## Li2GaAlSe4 (I-42m)
r²SCAN results
density: 3.857 g/cm³
mean distance to the nearest neighbour: 2.437 Å
lattice constant a: 5.512 Å
lattice constant c: 12.09 Å
mean distance from the Li site to its 4 nearest neighbours: 2.515 Å